Cd3 Hg1 Se7 Zn3 (space group R3m, #160) | r2SCAN (remark: without LO-TO splitting) | highest zone-center phonon 234 cm⁻¹
Hf1 Pt1 S6 Zr1 (space group P3m1, #156) | mBEEF | electron effective mass 0.69 electron masses
fcc Zn | r2SCAN (remark: doubtful) | mean Fermi velocity 14.21 10⁵ m/s | energy relative to the hcp structure 43.36 meV/atom
Al1 O4 P1 (space group Cmmm, #65) | r2SCAN | density 4.217 g/cm³ | mean distance to the nearest neighbour 1.717 Å | lattice constant a 5.776 Å | lattice constant b 6.195 Å | lattice constant c 2.684 Å | mean distance from the P site to its 6 nearest neighbours 1.721 Å; vs experiment: Al1 O4 P1 (berlinite, P3121): density 2.56 g/cm³